r2SCAN gives wolframite-type gallium orthoniobate (evaluated at temperature T = 300 K) a median mean free path of heat-carrying phonons of 24 nm, a thermal-conductivity-weighted median phonon group velocity of 3.5 km s⁻¹ and a median τph (heat carriers) of 6.2 ps.
r2SCAN gives SrSc2F8 (space group C2/m) (at 300 K) a median mean free path of heat-carrying phonons of 4.3 nm, a thermal-conductivity-weighted median phonon group velocity of 2.8 km s⁻¹ and a median τph (heat carriers) of 1.6 ps.